DFT results

compound & symmetry & theory & result \\
\hline
Sc2IrO5 & P-1, triclinic & r2SCAN & computed bandgap 0.00 eV \\
CsNa2YAl2V8Si14O46 & P1, triclinic & r²SCAN+U+rVV10 & compression modulus 24 GPa \\
NbO2F & R3m, rhombohedral & r2SCAN & heat of formation -2.81 eV/atom \\
Au2RuO5 & Pmma, orthorhombic & r2SCAN & cell volume per atom 14.6 Å^3/atom \\